Calculated properties

PET-OMAD-S (machine-learned potential) gives Mg4Pt3AuGa2 [C2] (+1% biaxial strain in the (001) plane) a cell volume per atom of 18 Å³ per atom.
DFT (PBEsol) gives Li2TlP [Fm-3m, no. 225] a cell volume per atom of 17 Å³ per atom.
LAK gives MgTi2Cr [P4/mmm, no. 123] a cell volume per atom of 17 Å³ per atom.
OFR2 gives SnGe3 [P-4m2, no. 115] a cell volume per atom of 25 Å³ per atom.
HSEsol predicts that Mo2Ti3Mn [R-3m, no. 166] has a cell volume per atom of 15 Å³ per atom.
PET-OMat-S (machine-learned potential) predicts that BaAlIn2Ge [Imm2, no. 44] has a cell volume per atom of 28 Å³ per atom.
PET-OMat-S (machine-learned potential) predicts that BaSr2Ca3 [P4/mmm, no. 123] has a cell volume per atom of 49 Å³ per atom.
optPBE-vdW gives LaNi2Ga2 [I4/mmm, no. 139] a cell volume per atom of 18 Å³ per atom.